Calculated properties

[DFT (r2SCAN)] tetragonal InPd8 (space group #139): ΔH_f = -0.23 eV per atom